DFT results

Within r2SCAN+rVV10, a film of P6₃/mmc Ti₃Al (0001) on I4/mcm Nb₅Si₃ (101) is found to have a work of separation per unit area of 4.20 J/m², a minimum interfacial distance of 2.60 angstrom and a contact potential difference (CPD) of 0.387 eV.

a film of R3̄m GeSb₂Te₄ (0001) on C2/c GdNbO₄ (010) was studied in r2SCAN+rVV10, where its work of separation per unit area equals 0.340 J/m², its minimum interfacial distance equals 3.16 angstrom and its interface dipole (ID) equals -0.191 eV.